First-principles data

Al₂Te₃ in I4₁md, +2.4% uniaxial deformation along [110] / revPBE0 / theoretical Eg^dir: 3.248 eV; vs lab value: unstrained Al2Te3 (hexagonal, P63mc): band gap 2.2 eV
NpS₂ in P4/nmm / PBEsol (remark: without LO-TO splitting) / highest-frequency Γ mode without LO–TO splitting: 297 cm⁻¹
Mg2Cd2S2TeSe in P4/mmm / HSE06 / ΔHf: -0.88 eV atom⁻¹
Co2NiAl in Fm-3m, -0.8% uniaxial strain along [111] / PBEsol+DMFT / largest lasting magnetic moment of any d shell in the paramagnetic regime: 0.550 μ_B / highest instantaneous on-site magnetic moment of the d electrons: 1.462 μ_B / mass enhancement m*/m: 1.973